Calculated properties

* AlN (aluminum nitride), Mg_Al–Ti_Al center, charge +1, spin 1/2, about Cs symmetry, nucleus: Al with 4 N at 1.89 Å, 2.87 Å from the atom with the most spin: HSE06 (remark: rough, as it's sensitive to the k-mesh; the isotropic part lacks core polarization) isotropic ²⁷Al hyperfine coupling a 8.61 MHz, axial ²⁷Al hyperfine coupling b (A∥ = a + 2b) 0.45 MHz
* alpha-Al2O3 (space group R-3c), Zn on Al's site next to interstitial H, charge +2, spin 1, about C1 symmetry, nucleus: Al with 6 O at 1.83 to 2.02 Å, 2.0 Å from the atom with the most spin: HSE06 (remark: the isotropic part lacks core polarization) isotropic ²⁷Al hyperfine coupling a -12.6 MHz, axial ²⁷Al hyperfine coupling b (A∥ = a + 2b) -0.48 MHz